First-principles data

The reaction MoO2Br2 → MoO2Br2* (between the inhibitors) at a full inhibitor layer of butanethiol (bound by BuSH → C4H9S* + ½ H2; 6.1 per nm²), less one molecule per cell, on bare (110) face of tungsten (supercell area 1.48 nm², p_gas = 10 Pa) was studied in transition-state theory on rev-vdW-DF2//r²SCAN+rVV10 (remark: not checked against measurements; from a constrained structure, not a true saddle; the adsorbed precursor is ionized, so this holds only at about one per cell; the inhibitors move aside, over an unknown barrier; the reference layer relaxed to a lower form; the top may be a constrained point on the way into the layer; with estimated vibrations), where its common logarithm of the forward reaction rate coefficient (per second, from the adsorbed state) at 400 °C equals 6.7.
The reaction [C2H6N]* + MoO2Cl2 → Cl* + [C2H6N]MoO2Cl at a full inhibitor layer of (dimethylamino)trimethylsilane (bound by SiMe3(NMe2) + F* → C2H6N* + SiC3H9F; 2.5 per nm²), less one molecule per cell, on HfO2 (amorphous, 6.7 surface F per nm²) (supercell area of 1.19 nm²) was studied in ωB97M-V//r²SCAN+rVV10 (remark: not checked against measurements; one patch of a glass that a learned potential made; other bonds change too; the slab has a lower form), where its energy change of reaction from isolated reactants to adsorbed products equals -2.25 eV and its reaction energy from the separated reactants to the separated products equals -0.79 eV.
Within transition-state theory on rev-vdW-DF2//r²SCAN+rVV10, the reaction Ru(EtCp)2 → C14H17Ru* + H* (by C-H scission; Ru(EtCp)2 = bis(ethylcyclopentadienyl)ruthenium) at a full inhibitor layer of butanethiol (bound by BuSH → C4H9S* + ½ H2; 5.9 per nm²) on bare Cu(100) (1.01 nm² cell, gas at 10 Pa) (remark: not checked against measurements; a surface atom is drawn up, over an unknown barrier; crowded by its periodic images; from a constrained structure, not a true saddle; its electronic state is in doubt; with estimated vibrations) is found to have an Arrhenius parameter E_a for the rate constant from the adsorbed state at 250 °C of 4.23 eV and a common logarithm of the forward reaction rate coefficient (per second, from the adsorbed state) at 250 °C of -27.1.
Within transition-state theory on ωB97M-V//r²SCAN+rVV10, the reaction O-H* + HfCl4 → O-HfCl3* + HCl at a full inhibitor layer of (dimethylamino)dimethyl(3,3,3-trifluoropropyl)silane (bound by SiMe2(C2H4CF3)(NMe2) + H* → SiC5H10F3* + C2H7N; 2.1 per nm²) on amorphous SiO2 with 4.1 OH per nm² (1.45 nm² cell, gas at 10 Pa) (remark: not checked against measurements; one patch of a glass that a learned potential made; the slab has a lower form; with estimated vibrations) is found to have a lg(r_net / s⁻¹) per site, competing pathways excluded, T = 150 °C of -1.6, a lg(r_net / s⁻¹) per site, competing pathways excluded, T = 250 °C of -1.3 and a lg(r_net / s⁻¹) per site, competing pathways excluded, T = 350 °C of -1.2.